* GaSiSb [P-3m1, no. 164], lattice fixed to that of GaGeSb: HSE06 hybrid DFT lowest optical phonon frequency at Γ (imaginary shown as negative) 47.55 1/cm
* Na3H2F [P-3m1]: PBE0 calculated band gap Eg 5.53 eV
* AgW5 [Cmmm, no. 65]: PET-OMat-S (machine-learned potential) (remark: without LO-TO splitting) highest Γ-point phonon frequency 195 1/cm
* In3AgLa2 [P3m1, no. 156], at a pressure of 1.5 GPa: DFT (PBEsol) average DOS within approximately ±0.2 eV of the Fermi level 0.311 states/eV per atom